Calculated properties

compound	system	functional	remark	result
second saddle point along the reaction path for Si–O bond rupture by HF in water-solvated Si(OH)$_{2}$F-OSi(OH)$_{3}$ (cluster model for SiO$_{2}$)	6 further explicit waters, etchant at 1 mol/L, associative path; at this point: H transfer	ωB97M-V/SMD//B3LYP-D4	-	Si-O WBO (bond to leaving group) 0.40; q$_{IAO}$(central Si) 1.98 e; IAO atomic charge on the departing O atom -0.91 e
the fifth transition state in the aqueous cleavage of the Si-O bond of Si(NH2)2(OH)-OSiH3 (a cluster model of silicon oxynitride) by HF with HCl	3 further explicit waters, etchant at 1 mol/L, its parts already together, associative path; at this point: H transfer	ωB97M-V/SMD//B3LYP-D4	-	Si-O WBO (bond to leaving group) 0.55; q$_{IAO}$(central Si) 1.84 e; IAO atomic charge on the departing O atom -1.01 e
the transition state in the aqueous cleavage of the Si-O bond of Si(C2H5)(CH3)2-OSiH3 (a cluster model of a silylated oxide or low-k film) by acid hydrolysis with H3O⁺	3 further explicit waters, etchant at 1 mol/L, direct path with no adduct; at this point: Si-O forms, Si-O breaks and 2 H transfers	ωB97M-V/SMD//B3LYP-D4	-	Si-O WBO (bond to leaving group) 0.45; q$_{IAO}$(central Si) 1.50 e; IAO atomic charge on the departing O atom -0.84 e; Wiberg bond order (WBO) of the forming silicon–oxygen bond 0.16
first transition state in the aqueous cleavage of the Si-O bond of Si(CH3)2-O in the ring Si(CH3)2O(SiH2O) (a cluster model of a low-k organosilicate) by HF	3 further explicit waters, etchant at 1 mol/L, associative path; at this point: Si-F forms and H transfer	ωB97M-V/SMD//B3LYP-D4	a structure keeps a stray imaginary mode	Si-O WBO (bond to leaving group) 0.58; q$_{IAO}$(central Si) 1.68 e; IAO atomic charge on the departing O atom -1.06 e; Wiberg bond order (WBO) of the forming silicon–fluorine bond 0.16
first intermediate in the aqueous cleavage of the Si-O bond of SiF3-OHf(OH)3 (a cluster model of a silicate of Hf) by OH⁻	3 further explicit waters, etchant at 1 mol/L, associative path; at this point: adduct	ωB97M-V/SMD//B3LYP-D4	-	Si-O WBO (bond to leaving group) 0.78; q$_{IAO}$(central Si) 1.97 e; IAO atomic charge on the departing O atom -0.98 e
first intermediate in the aqueous cleavage of the Si-O bond of Si(OSiH3)(OH)2-OH (a cluster model of SiO2) by F⁻ with NH4⁺	3 further explicit waters, etchant at 1 mol/L, its parts already together, associative path; at this point: adduct	ωB97M-V/SMD//B3LYP-D4	-	Si-O WBO (bond to leaving group) 0.63; q$_{IAO}$(central Si) 1.90 e; IAO atomic charge on the departing O atom -0.86 e; Si-F WBO (newly formed bond) 0.47
first intermediate in the aqueous cleavage of the Si-O bond of Si(NH2)2(OH)-OSiH3 (a cluster model of silicon oxynitride) by water (helped by NH3)	3 further explicit waters, etchant at 1 mol/L, associative path; at this point: adduct	ωB97M-V/SMD//B3LYP-D4	-	Si-O WBO (bond to leaving group) 0.56; q$_{IAO}$(central Si) 1.78 e; IAO atomic charge on the departing O atom -1.04 e
third transition state in the aqueous cleavage of the Si-O bond of Si(OH)F2-OH by HF with HCl	3 further explicit waters, etchant at 1 mol/L, its parts already together, associative path; at this point: Si-O breaks	ωB97M-V/SMD//B3LYP-D4	-	Si-O WBO (bond to leaving group) 0.26; q$_{IAO}$(central Si) 2.06 e; IAO atomic charge on the departing O atom -0.69 e
intermediate in the aqueous cleavage of the Si-O bond of Si(OH)3-OAs(OH)2 (a cluster model of arsenic-doped oxide) by HO2⁻ (keeping its O-O bond)	3 further explicit waters, etchant at 1 mol/L, associative path; at this point: adduct	ωB97M-V/SMD//B3LYP-D4	-	Si-O WBO (bond to leaving group) 0.65; q$_{IAO}$(central Si) 1.83 e; IAO atomic charge on the departing O atom -0.94 e
the transition state in the aqueous cleavage of the Si-O bond of Si(CH=CH2)(CH3)2-OSiH3 (a cluster model of a silylated oxide or low-k film) by water	3 further explicit waters, in pure water, direct path with no adduct; at this point: Si-O forms, Si-O breaks and 4 H transfers	ωB97M-V/SMD//B3LYP-D4	-	Si-O WBO (bond to leaving group) 0.33; q$_{IAO}$(central Si) 1.49 e; IAO atomic charge on the departing O atom -1.01 e; Wiberg bond order (WBO) of the forming silicon–oxygen bond 0.51
first activated complex formed as H$_{3}$PO$_{4}$ splits the silicon–oxygen bond of SiF$_{3}$-OSiH$_{3}$ (a cluster mimicking SiO$_{2}$) in aqueous solution	1 further explicit water, etchant at 1 mol/L, associative path; at this point: Si-O forms	ωB97M-V/SMD//B3LYP-D4	-	Si-O WBO (bond to leaving group) 0.77; q$_{IAO}$(central Si) 2.07 e; IAO atomic charge on the departing O atom -1.02 e; Wiberg bond order (WBO) of the forming silicon–oxygen bond 0.22
intermediate of the aqueous Si(OSiH$_{3}$)$_{3}$-OH + NH$_{2}$O⁻ reaction (Si–O cleavage, SiO$_{2}$ cluster model)	3 further explicit waters, etchant at 1 mol/L, associative path; at this point: adduct	ωB97M-V/SMD//B3LYP-D4	-	Si-O WBO (bond to leaving group) 0.70; q$_{IAO}$(central Si) 1.84 e; IAO atomic charge on the departing O atom -0.90 e